First-principles data

crystal & space group & case & theory & result \\
\hline
HfTiMn & Imma & - & r²SCAN & reflection dip wavelength λ_dip 740 nm; reflectivity at the dip wavelength 53 % \\
LiAuSb & F-43m & 121Sb Mössbauer effect & r²SCAN & antimony isomer shift referenced to InSb 0.43 mm/s; Sb quadrupole coupling constant 0.00 mm/s \\
SrLaAgSe3 & Cmcm & - & r²SCAN+rVV10 & average net Bader charge per Ag atom 0.10 e; average net Bader charge per Sr atom 1.54 e; average net Bader charge per La atom 1.82 e; average net Bader charge per Se atom -1.15 e \\
Cu2Pt3O8 & C2/m & - & r²SCAN+U & number of 3d electrons per copper atom in filled states 9.2; centre of gravity of the occupied Cu 3d states with respect to the top of the valence band -4.51 eV; number of 5d electrons per platinum atom in filled states 7.6; centre of gravity of the occupied Pt 5d states with respect to the top of the valence band -4.32 eV; number of 2p electrons per oxygen atom in filled states 4.9; centre of gravity of the occupied O 2p states with respect to the top of the valence band -4.64 eV \\
K2Mg2SbAs & P4mm & - & r²SCAN+rVV10 & EFG tensor eigenvalue Vzz for Mg 0.42 ×10²¹ V/m²; asymmetry parameter η of the Mg EFG tensor 0.72; Mg quadrupolar coupling magnitude 2.00 MHz; highest pure quadrupole resonance frequency of magnesium 0.555 MHz; EFG tensor eigenvalue Vzz for Sb 5.51 ×10²¹ V/m²; asymmetry parameter η of the Sb EFG tensor 0.00 \\
La2NiIrB2N2 & P-4m2 & 193Ir Mössbauer effect & r²SCAN & Ir Mössbauer shift δ (w.r.t. Ir metal) 1.05 mm/s \\
CuMn2O5 & C2/c & - & r²SCAN+U & ΔEf -1.5 eV atom⁻¹ \\
Cs3Ba2UTe6 & C2/m & - & r²SCAN+rVV10 & EFG tensor eigenvalue Vzz for Ba 3.65 ×10²¹ V/m²; asymmetry parameter η of the Ba EFG tensor 0.28; Ba quadrupolar coupling magnitude 20.8 MHz; highest pure quadrupole resonance frequency of barium 10.6 MHz \\